{"compound": "Sc₂Ni₄AlGe₃", "space_group": "P4̄m2", "method": "r²SCAN", "mean Bader charge (Sc) [e]": 1.63, "mean Bader charge (Ni) [e]": -0.85, "mean Bader charge (Al) [e]": 1.80, "mean Bader charge (Ge) [e]": -0.55}
{"compound": "Mg₂RhAu₄", "space_group": "I4/mmm", "method": "r²SCAN", "mean Bader charge (Mg) [e]": 1.62, "mean Bader charge (Rh) [e]": -0.59, "mean Bader charge (Au) [e]": -0.66}
{"compound": "ScMnCu₄Ga₂", "space_group": "P4/mmm", "method": "r²SCAN", "mean Bader charge (Sc) [e]": 1.50, "mean Bader charge (Mn) [e]": 0.70, "mean Bader charge (Cu) [e]": -0.47, "mean Bader charge (Ga) [e]": -0.16}
{"compound": "Y₂CoGa₈", "space_group": "P4/mmm", "method": "r²SCAN", "mean Bader charge (Y) [e]": 1.48, "mean Bader charge (Co) [e]": -0.56, "mean Bader charge (Ga) [e]": -0.30}